First-principles data

Pt2In14Ga3O8F15 (space group R-3) was studied in r²SCAN, where its platinum 5d occupation number per atom equals 8.9, its occupied Pt 5d band center relative to the valence band maximum equals -2.41 eV, its indium 5s occupation number per atom equals 1.1, its occupied In 5s band center relative to the valence band maximum equals -3.25 eV, its indium 5p occupation number per atom equals 0.9 and its occupied In 5p band center relative to the valence band maximum equals -3.10 eV.